Simulation summary

Compound & Space group & Case & Functional & Result \\
\hline
Co2ZnAl3 & P4/mmm & - & HSEsol & average DOS within approximately ±0.2 eV of the Fermi level 0.213 states/eV per atom; degree of spin polarisation around E_F 4.24 %; largest on-site spin moment 1.005 μB \\
magnesium iodide & #166 & two-dimensional crystal, layer count 3 & r2SCAN+D3(BJ) & VBM depth below vacuum 6.7 eV \\
TaPd2 & #71 & tungsten at the palladium position, 1 out of 18 & r2SCAN meta-GGA & ΔE_sub 2.4 eV \\
Sr2Ag2Ge & - & (010) thin film, approximately 12 Å thick, indexed in the ordered unit cell, with Zn on the outermost Ag sites & HSE06 hybrid DFT & work function φ 2.8 eV \\